Simulation summary

formula, case, method, remark, "Bader charge of Ge (mean over 3 atoms 2.4 Å from the defect's centre, the lower in value of 2 sorts there) [e]", "Bader charge of Ge (one atom 2.4 Å from the defect's centre, the higher in value of 2 sorts there) [e]", Bader charge of Ge (mean over 2 atoms 3.8 Å from the defect's centre) [e], Bader charge of Ge (mean over 2 atoms 3.9 Å from the defect's centre) [e], Bader charge of Ge (mean over 5 atoms 4.0 Å from the defect's centre) [e], Bader charge of Ge (mean over 3 atoms 4.1 Å from the defect's centre) [e]
Ge, "Pd_Ge center, defect charge -2, lattice constants taken from experiment", DFT-r2SCAN, the ground state's spin is unsure, 0.12, 0.20, -0.01, 0.00, -0.01, -0.02